First-principles data

With DFT (PBEsol), we obtain for B4 magnesium selenide(112̄0) surface (6.3-Å-thick slab) an electron affinity of 3.30 eV.